dissociation of adsorbed Si2H6 into adsorbed SiH3SiH2 and H on Si-precovered Ru(0001) (11.8 Si atoms per nm²), simulation cell of 1.02 nm² in the surface plane; r2SCAN+rVV10//rev-vdW-DF2 (remark: the same calculation in rev-vdW-DF2 missed its lab check on clean surfaces' barriers; the surface itself rearranges; the layer rearranges into a lower form than its reference; the layer has a lower arrangement that the search missed); Ea,rev (from separately adsorbed products) 1.94 eV
elementary step SiH4* + Cl* ⟶ SiH3* + HCl* on Cl-precovered Rh(111) at 6.0 Cl per nm², simulation cell of 1.01 nm² in the surface plane; rev-vdW-DF2 (remark: this method missed its lab check on clean surfaces' barriers; a bond is so stretched that an adsorbate may be little more than its pieces; an adsorbed state may be short-lived); Ea,rev (from separately adsorbed products) 0.73 eV
reaction cyclo[C(CCH)CCHCHCHCH]* → cyclo[C(C)CCHCHCHCH]* + CH* on Mo(110) precovered with 10.7 O per nm², simulation cell of 1.12 nm² in the surface plane; r2SCAN+rVV10//rev-vdW-DF2 (remark: the same calculation in rev-vdW-DF2 missed its lab check on clean surfaces' barriers; the layer has a lower arrangement that the search missed; the barrier may be too high, as the path starts above the reactants' lowest state; the layer rearranges into a higher form than its reference, and a lower one may exist); Ea,rev (from separately adsorbed products) 1.61 eV; transition-state destabilization relative to the clean surface, both energies referenced to the gas (positive = less stable) 2.30 eV
the reaction CHC* → CH* + C* on Co/Si-terminated CoSi(100) precovered with 12.8 Si per nm², 1.17 nm² cell; r2SCAN+rVV10//rev-vdW-DF2 (remark: the same calculation in rev-vdW-DF2 missed its lab check on clean surfaces' barriers; the surface itself rearranges; the barrier may be too high, as the path starts above the reactants' lowest state; the products may have a lower form, or attract; the slab's lower magnetic state isn't used); Ea,rev (from separately adsorbed products) 0.85 eV
reaction HBr* → Br* + H* on Si-terminated C54-TiSi2(111) precovered with 8.8 Br per nm², simulation cell of 1.36 nm² in the surface plane; r2SCAN+rVV10//rev-vdW-DF2 (remark: the same calculation in rev-vdW-DF2 missed its lab check on clean surfaces' barriers; the surface itself rearranges; the layer has a lower arrangement that the search missed; the layer rearranges into a higher form than its reference, and a lower one may exist; the search may have missed a lower arrangement of the layer; may include a further rebuilding of the surface; the layer is metastable); Ea,rev (from separately adsorbed products) 2.22 eV
elementary step MoO2Cl2* → MoO2Cl* + Cl* on the Si termination of tetragonal MoSi2(112) at 12.1 nm⁻² O precoverage, simulation cell of 1.24 nm² in the surface plane; optB88-vdW//rev-vdW-DF2 (remark: the same calculation in rev-vdW-DF2 missed its lab check on clean surfaces' barriers; the surface itself rearranges; the layer rearranges into a higher form than its reference, and a lower one may exist; the layer has a lower arrangement that the search missed; the saddle has no imaginary mode on a rigid slab; may include a further rebuilding of the surface; DFT didn't follow the whole path); Ea,rev (from separately adsorbed products) 2.01 eV
dissociation of adsorbed CH2 into adsorbed CH and H on C-precovered Ir(111) (3.9 C atoms per nm²), simulation cell of 1.03 nm² in the surface plane; rev-vdW-DF2 (remark: this method missed its lab check on clean surfaces' barriers; the layer rearranges into a lower form than its reference; the search may have missed a lower arrangement of the layer); Ea,rev (from separately adsorbed products) 0.49 eV